Computed values

a free-standing (111) film of 5 cation layers cut from polar orthorhombic (Pca21) HfO2, polar axis c, with 2 × (OH⁻ added on the positive face and H⁺ added on the negative face) per 45 Å² cell / PBEsol on r²SCAN+rVV10 geometries (remark: not checked against measurements; includes the effect of the field from its faces' net charge) / excess energy per surface area (mean of both faces, relative to the crystal and free H2O at 0 K): 0.765 J/m² / energy relative to the bulk monoclinic (P21/c) phase and free H2O at 0 K: 274.3 meV per cation / energy change from the bare film (per pair of charges put on the faces, taking up H2O, negative if favorable): -1.843 eV
Pca2_1 Hf0.5Zr0.5O2 (111) slab in vacuum (3 cation layers), c-axis polarization, plane-by-plane Hf/Zr alternation, top and bottom each with 4 × (2 F in place of one O) per 45 Å² cell / one-shot HSE06 on r²SCAN+rVV10 orbitals and geometries (remark: not checked against measurements; includes the effect of the field from its faces' net charge; it may have no barrier to the lower form; only metastable) / excess energy per surface area (mean of both faces, relative to the crystal and free HF and H2O at 0 K): -0.731 J/m² / energy relative to the bulk monoclinic (P21/c) phase and free HF and H2O at 0 K: -279.0 meV per cation / energy change from the bare film (per O replaced by 2 F, taking up HF and giving off H2O, negative if favorable): -1.394 eV